With PET-OMat-S (machine-learned potential), we obtain for ZrCo2Ge2 (space group I4/mmm, tetragonal) (under biaxial strain of -0.8% in the (110) plane) a wavenumber of the lowest-lying optical phonon at the Brillouin zone centre (negative if imaginary) of 123.6 cm-1.
With r2SCAN+rVV10, we obtain for Ni2CaSi (space group Pmmn, orthorhombic) a ΔH_f of -0.53 eV/atom.
With rev-vdW-DF2, we obtain for AgRh2Sc3 (space group P4/mmm, tetragonal) a ΔH_f of -0.79 eV/atom.
Calculations on F (space group P63/m, hexagonal) (P = 2 GPa) with LDA yield a wavenumber of the lowest-lying optical phonon at the Brillouin zone centre (negative if imaginary) of -141.4 cm-1.
With PBEsol, we obtain for AuMnHf2 (space group P4/mmm, tetragonal) a wavenumber of the lowest-lying optical phonon at the Brillouin zone centre (negative if imaginary) of 79.56 cm-1.
Calculations on ZrIrRhIn (space group I-4m2) with PBEsol yield a Θ_D (elastic) of 344.2 K.
Calculations on Ca2SrTeO6 (space group R-3, rhombohedral) with HSE06 yield a wavenumber of the lowest-lying optical phonon at the Brillouin zone centre (negative if imaginary) of 142.8 cm-1.
Calculations on Mo2W2SSe7 (space group P3m1, trigonal) with r2SCAN+rVV10 yield a ΔH_f of -0.72 eV/atom.
Calculations on SnWS2Se2 (space group P-3m1, trigonal) (in the VSnS2Se2 lattice) with r2SCAN+rVV10 yield a wavenumber of the lowest-lying optical phonon at the Brillouin zone centre (negative if imaginary) of 27.41 cm-1.
Calculations on Nb3Ta2Mo (space group Amm2) with HSE06 yield a ΔH_f of -0.06 eV/atom.
With PBEsol, we obtain for Cd2Be2S3Se (space group R3m) a calculated lowest direct band-gap energy E_dir of 1.595 eV.
With r2SCAN+D3(BJ)-ATM, we obtain for SrCsH2F (space group P4/mmm, tetragonal) (in the CsCaH2F lattice) a calculated band gap of 2.86 eV.